First-principles data

[HSE06+SOC] Cs2Ni3S4 in P63/mmc, holes: Seebeck coefficient α for a doping density of 1e+18/cm³ at 300 K = 630 μV/K, Seebeck coefficient α for a doping density of 1e+19/cm³ at 300 K = 431 μV/K, Seebeck coefficient α for a doping density of 1e+20/cm³ at 300 K = 233 μV/K, Seebeck coefficient α for a doping density of 1e+21/cm³ at 300 K = 59 μV/K
[r2SCAN+SOC] rhombohedral RbSmO2 in R-3m, rhombohedral, hole-type charge carriers: Seebeck coefficient α for a doping density of 1e+18/cm³ at 300 K = 776 μV/K, Seebeck coefficient α for a doping density of 1e+19/cm³ at 300 K = 579 μV/K, Seebeck coefficient α for a doping density of 1e+20/cm³ at 300 K = 387 μV/K, Seebeck coefficient α for a doping density of 1e+21/cm³ at 300 K = 215 μV/K
[HSE06+SOC] tetragonal BaAgTeF in P4/nmm, tetragonal, hole-type charge carriers: Seebeck coefficient α for a doping density of 1e+18/cm³ at 300 K = 483 μV/K, Seebeck coefficient α for a doping density of 1e+19/cm³ at 300 K = 286 μV/K, Seebeck coefficient α for a doping density of 1e+20/cm³ at 300 K = 101 μV/K, Seebeck coefficient α for a doping density of 1e+21/cm³ at 300 K = 28 μV/K
[r2SCAN+SOC] ZnS in P3m1, holes: Seebeck coefficient α for a doping density of 1e+18/cm³ at 300 K = 550 μV/K, Seebeck coefficient α for a doping density of 1e+19/cm³ at 300 K = 354 μV/K, Seebeck coefficient α for a doping density of 1e+20/cm³ at 300 K = 178 μV/K, Seebeck coefficient α for a doping density of 1e+21/cm³ at 300 K = 66 μV/K
[HSE06+SOC] rhombohedral AlTa3(PO4)6 in R3, rhombohedral, hole-type charge carriers (remark: The holes are so heavy that they may hop rather than move in bands, which the calculation assumes): Seebeck coefficient α for a doping density of 1e+18/cm³ at 300 K = 709 μV/K, Seebeck coefficient α for a doping density of 1e+19/cm³ at 300 K = 511 μV/K, Seebeck coefficient α for a doping density of 1e+20/cm³ at 300 K = 317 μV/K, Seebeck coefficient α for a doping density of 1e+21/cm³ at 300 K = 146 μV/K
[HSE06+SOC] monoclinic TlBa2(OH)7 in C2/c, monoclinic, n-type carriers: Seebeck coefficient α for a doping density of 1e+18/cm³ at 300 K = -408 μV/K, Seebeck coefficient α for a doping density of 1e+19/cm³ at 300 K = -217 μV/K, Seebeck coefficient α for a doping density of 1e+20/cm³ at 300 K = -71 μV/K
[HSE06+SOC] monoclinic Ga2Se5 in C2/m, monoclinic, hole-type charge carriers: Seebeck coefficient α for a doping density of 1e+18/cm³ at 300 K = 535 μV/K, Seebeck coefficient α for a doping density of 1e+19/cm³ at 300 K = 339 μV/K, Seebeck coefficient α for a doping density of 1e+20/cm³ at 300 K = 160 μV/K, Seebeck coefficient α for a doping density of 1e+21/cm³ at 300 K = 53 μV/K
[r2SCAN+SOC] monoclinic TbMoO4Cl in C2/m, monoclinic, n-type carriers: Seebeck coefficient α for a doping density of 1e+18/cm³ at 300 K = -543 μV/K, Seebeck coefficient α for a doping density of 1e+19/cm³ at 300 K = -346 μV/K, Seebeck coefficient α for a doping density of 1e+20/cm³ at 300 K = -162 μV/K, Seebeck coefficient α for a doping density of 1e+21/cm³ at 300 K = -41 μV/K
[r2SCAN+SOC] orthorhombic Rb2SnAs2 in Ibam, orthorhombic, n-type carriers: Seebeck coefficient α for a doping density of 1e+18/cm³ at 300 K = -401 μV/K, Seebeck coefficient α for a doping density of 1e+19/cm³ at 300 K = -253 μV/K, Seebeck coefficient α for a doping density of 1e+20/cm³ at 300 K = -194 μV/K, Seebeck coefficient α for a doping density of 1e+21/cm³ at 300 K = -92 μV/K
[r2SCAN+SOC] tetragonal In2GeTe4 in I-4, tetragonal, n-type carriers (remark: The undoped crystal's own electrons and holes change the coefficient by 10 μV/K or more up to 10¹⁸ per cm³ at 600 K and up to 10¹⁹ at 900 K, and the second set's often at heavier doping and lower temperature too. Those values hang on the gap, and on giving electrons and holes the same relaxation time. r2SCAN usually makes a gap too narrow. HSE06 gives these bands a gap of 0.99 eV): Seebeck coefficient α for a doping density of 1e+18/cm³ at 300 K = -545 μV/K, Seebeck coefficient α for a doping density of 1e+19/cm³ at 300 K = -350 μV/K, Seebeck coefficient α for a doping density of 1e+20/cm³ at 300 K = -180 μV/K, Seebeck coefficient α for a doping density of 1e+21/cm³ at 300 K = -65 μV/K
[r2SCAN+SOC] Li2SnSe3 in Cc, holes: Seebeck coefficient α for a doping density of 1e+18/cm³ at 300 K = 510 μV/K, Seebeck coefficient α for a doping density of 1e+19/cm³ at 300 K = 315 μV/K, Seebeck coefficient α for a doping density of 1e+20/cm³ at 300 K = 144 μV/K, Seebeck coefficient α for a doping density of 1e+21/cm³ at 300 K = 54 μV/K
[HSE06+SOC] orthorhombic ruthenium diboride in Pmmn, orthorhombic, hole-type charge carriers: Seebeck coefficient α for a doping density of 1e+18/cm³ at 300 K = 1 μV/K, Seebeck coefficient α for a doping density of 1e+19/cm³ at 300 K = 1 μV/K, Seebeck coefficient α for a doping density of 1e+20/cm³ at 300 K = 1 μV/K, Seebeck coefficient α for a doping density of 1e+21/cm³ at 300 K = 1 μV/K
[r2SCAN+SOC] triclinic ZnInGaTeSe3 in P1, triclinic, hole-type charge carriers: Seebeck coefficient α for a doping density of 1e+18/cm³ at 300 K = 441 μV/K, Seebeck coefficient α for a doping density of 1e+19/cm³ at 300 K = 255 μV/K, Seebeck coefficient α for a doping density of 1e+20/cm³ at 300 K = 119 μV/K, Seebeck coefficient α for a doping density of 1e+21/cm³ at 300 K = 56 μV/K
[r2SCAN+SOC] anti-NiAs-type niobium nitride, hole-type charge carriers (remark: The undoped crystal's own electrons and holes change the coefficient by 10 μV/K or more up to 10²¹ per cm³ at 300 K, up to 10²¹ at 600 K and up to 10²¹ at 900 K, and the second set's often at heavier doping and lower temperature too. Those values hang on the overlap, and on giving electrons and holes the same relaxation time. r2SCAN can close a real gap. HSE06 gives these bands no gap): Seebeck coefficient α for a doping density of 1e+18/cm³ at 300 K = 6 μV/K, Seebeck coefficient α for a doping density of 1e+19/cm³ at 300 K = 6 μV/K, Seebeck coefficient α for a doping density of 1e+20/cm³ at 300 K = 6 μV/K, Seebeck coefficient α for a doping density of 1e+21/cm³ at 300 K = 7 μV/K
[r2SCAN+SOC] monoclinic zinc azide in C2, monoclinic, n-type carriers: Seebeck coefficient α for a doping density of 1e+18/cm³ at 300 K = -621 μV/K, Seebeck coefficient α for a doping density of 1e+19/cm³ at 300 K = -424 μV/K, Seebeck coefficient α for a doping density of 1e+20/cm³ at 300 K = -231 μV/K, Seebeck coefficient α for a doping density of 1e+21/cm³ at 300 K = -58 μV/K
[HSE06+SOC] rhombohedral SrCaS2 in R-3m, rhombohedral, n-type carriers: Seebeck coefficient α for a doping density of 1e+18/cm³ at 300 K = -494 μV/K, Seebeck coefficient α for a doping density of 1e+19/cm³ at 300 K = -298 μV/K, Seebeck coefficient α for a doping density of 1e+20/cm³ at 300 K = -124 μV/K, Seebeck coefficient α for a doping density of 1e+21/cm³ at 300 K = -31 μV/K
[r2SCAN+SOC] tetragonal BaAgSeF in P4/nmm, tetragonal, n-type carriers: Seebeck coefficient α for a doping density of 1e+18/cm³ at 300 K = -357 μV/K, Seebeck coefficient α for a doping density of 1e+19/cm³ at 300 K = -172 μV/K, Seebeck coefficient α for a doping density of 1e+20/cm³ at 300 K = -51 μV/K
[HSE06+SOC] Y3TaO7 in P-1, holes: Seebeck coefficient α for a doping density of 1e+18/cm³ at 300 K = 681 μV/K, Seebeck coefficient α for a doping density of 1e+19/cm³ at 300 K = 483 μV/K, Seebeck coefficient α for a doping density of 1e+20/cm³ at 300 K = 289 μV/K, Seebeck coefficient α for a doping density of 1e+21/cm³ at 300 K = 118 μV/K
[HSE06+SOC] trigonal tellurium, hole-type charge carriers: Seebeck coefficient α for a doping density of 1e+18/cm³ at 300 K = 318 μV/K, Seebeck coefficient α for a doping density of 1e+19/cm³ at 300 K = 150 μV/K, Seebeck coefficient α for a doping density of 1e+20/cm³ at 300 K = 104 μV/K, Seebeck coefficient α for a doping density of 1e+21/cm³ at 300 K = 46 μV/K
[HSE06+SOC] orthorhombic AgBiZrS4 in Imma, orthorhombic, n-type carriers: Seebeck coefficient α for a doping density of 1e+18/cm³ at 300 K = -430 μV/K, Seebeck coefficient α for a doping density of 1e+19/cm³ at 300 K = -242 μV/K, Seebeck coefficient α for a doping density of 1e+20/cm³ at 300 K = -114 μV/K, Seebeck coefficient α for a doping density of 1e+21/cm³ at 300 K = -23 μV/K
[HSE06+SOC] monazite-type calcium selenate, hole-type charge carriers (remark: The holes are so heavy that they may hop rather than move in bands, which the calculation assumes): Seebeck coefficient α for a doping density of 1e+18/cm³ at 300 K = 763 μV/K, Seebeck coefficient α for a doping density of 1e+19/cm³ at 300 K = 565 μV/K, Seebeck coefficient α for a doping density of 1e+20/cm³ at 300 K = 367 μV/K, Seebeck coefficient α for a doping density of 1e+21/cm³ at 300 K = 174 μV/K
[HSE06+SOC] orthorhombic U2SiO8·2H2O in Fddd, orthorhombic, hole-type charge carriers: Seebeck coefficient α for a doping density of 1e+18/cm³ at 300 K = 562 μV/K, Seebeck coefficient α for a doping density of 1e+19/cm³ at 300 K = 365 μV/K, Seebeck coefficient α for a doping density of 1e+20/cm³ at 300 K = 188 μV/K, Seebeck coefficient α for a doping density of 1e+21/cm³ at 300 K = 74 μV/K
[r2SCAN+SOC] cubic Cs2NaTlF6 in Fm-3m, cubic, n-type carriers: Seebeck coefficient α for a doping density of 1e+18/cm³ at 300 K = -462 μV/K, Seebeck coefficient α for a doping density of 1e+19/cm³ at 300 K = -268 μV/K, Seebeck coefficient α for a doping density of 1e+20/cm³ at 300 K = -103 μV/K, Seebeck coefficient α for a doping density of 1e+21/cm³ at 300 K = -25 μV/K
[r2SCAN+SOC] trigonal Sc2GaF9 in P-3m1, trigonal, n-type carriers (remark: The electrons are so heavy that they may hop rather than move in bands, which the calculation assumes): Seebeck coefficient α for a doping density of 1e+18/cm³ at 300 K = -855 μV/K, Seebeck coefficient α for a doping density of 1e+19/cm³ at 300 K = -656 μV/K, Seebeck coefficient α for a doping density of 1e+20/cm³ at 300 K = -458 μV/K, Seebeck coefficient α for a doping density of 1e+21/cm³ at 300 K = -261 μV/K